Calculated properties

MgHg$_2$S$_3$ (#44), hole carriers | r²SCAN+SOC (remark: The undoped crystal's own electrons and holes change the coefficient by 10 μV/K or more up to 10¹⁸ per cm³ at 900 K, and the second set's often at heavier doping and lower temperature too. Those values hang on the gap, and on giving electrons and holes the same relaxation time. r2SCAN usually makes a gap too narrow. HSE06 gives these bands a gap of 1.53 eV) | max. power factor/τ (Seebeck magnitude ≥ 100 μV/K, T = 300 K) 12 ×10¹⁰ W/(m K² s)
Cs$_2$ZrO$_3$ (#63), hole carriers | r²SCAN+SOC | Seebeck coefficient α for a doping density of 1e+18/cm³ at 900 K 870 μV/K | Seebeck coefficient α for a doping density of 1e+19/cm³ at 900 K 672 μV/K | Seebeck coefficient α for a doping density of 1e+20/cm³ at 900 K 473 μV/K | Seebeck coefficient α for a doping density of 1e+21/cm³ at 900 K 275 μV/K